Computed values

Nb(110) with 3.3 Cl per nm² on its terrace, etch step *NbO + *Cl → NbOCl(g) (the Nb is an adatom, and takes Cl from the terrace), 1.23 nm² cell | transition-state theory on RPBE//r2SCAN+rVV10 (remark: not checked against measurements; its electronic state is in doubt; the products lie above the transition state) | log10 k for crossing the barrier at 25 °C (k in s⁻¹): 6.2 | log10 k for crossing the barrier at 250 °C (k in s⁻¹): 9.0 | log10 k for crossing the barrier at 600 °C (k in s⁻¹): 10.6
InGaZnO4 in the amorphous state, Ga atom (neighbours O at 1.79, 1.85 and 1.90 Å; nearest metal Ga at 3.00 Å; 1.89 Å from the defect) with the most spin in its sphere at an O vacancy (charge +1; the missing O was bonded to 1 In, 1 Ga and 2 Zn; nearest metals Ga at 1.9 Å, Zn at 2.2 Å, Zn at 2.3 Å, In at 2.4 Å and Zn at 3.3 Å) | HSE06 on r2SCAN geometries (remark: a learned potential made the glass; it may ionize in a larger cell; this form is never the stable one in HSE06) | s-orbital spin population in the atom's PAW sphere: 0.088 electrons | np↑ − np↓ within the atomic PAW sphere: 0.102 electrons | d component of the site-projected spin magnetisation (PAW sphere): 0.011 electrons
CH3OH_ad → CH3O_ad + H_ad on δ-Ni2Si (100) (Ni-terminated, axes b < a < c) | harmonic transition-state theory on optB88-vdW//rev-vdW-DF2 (remark: the same calculation in rev-vdW-DF2 missed its lab check on barriers) | log10 of the rate constant of the forward reaction in s⁻¹ at 200 °C: 4.7 | log10 of the rate constant of the forward reaction in s⁻¹ at 300 °C: 6.0 | log10 of the rate constant of the forward reaction in s⁻¹ at 400 °C: 7.0 | log10 of the reverse reaction rate per site in s⁻¹ at unit coverages and 300 °C: 3.2 | common logarithm of the reaction probability per molecule striking the surface from the gas at 300 °C: -3.0
gaseous Rh(OMe)⁻, doublet, anion of: methoxorhodium | PBE0-D3(BJ)//ωB97X-D3(BJ) (remark: a ground state's spin is unsure) | electronic spin-state splitting E_quartet − E_doublet: -0.01 eV
alpha-SnO [P4/nmm], substitutional P impurity at the O site (PO) | HSE06 + a hydrogenic model with r2SCAN's band mass (remark: an unsure finite-size correction; this method missed its lab check) | (-/0) level relative to the valence band maximum: 0.11 eV | (-/0) level's depth below the conduction band minimum: 0.23 eV
o-HfO2 [Pca2_1], H interstitial defect (H_i) | DD-RSH-CAM | d_min(H–O), q = +1: 0.95 Å | d_min(H–Hf), q = -1: 1.96 Å
the gas-phase reaction Si(NSi2H6)(OMe)3 → Si(OMe)3 + NSi2H6, NSi2H6: disilylamido | a collision-limit estimate on PBE0-D3(BJ) (remark: not checked against measurements) | log10 of the upper limit to the high-pressure-limit rate constant (s⁻¹) at 200 °C: -34.1 | log10 of the upper limit to the high-pressure-limit rate constant (s⁻¹) at 300 °C: -24.6 | log10 of the upper limit to the high-pressure-limit rate constant (s⁻¹) at 400 °C: -18.0
atomic Cl adsorbed on a free monolayer of MoS2, with one top S in 16 missing, coverage 0.72 per nm² | r2SCAN+rVV10 | adsorption-induced deformation energy of the surface: 0.34 eV | interaction term of the adsorption energy, with adsorbate and surface in their deformed geometries: -3.63 eV | non-local van der Waals contribution to the adsorption energy: -0.23 eV | zero-point vibrational energy difference upon adsorption: 0.04 eV | maximum adsorbate vibrational wavenumber (harmonic approximation): 317 1/cm